When Lu3SnC [Pm-3m] (r2SCAN structure) is calculated with PBEsol + Boltzmann transport with a constant mean free path (remark: the same calculation in r2SCAN missed its lab check), the single-band carrier concentration at 295 K from the absolute value of the mean RH is 0.920 ×10²² cm⁻³ and the 295 K Hall mobility per nm of MFP is 3.30 cm2/V·s.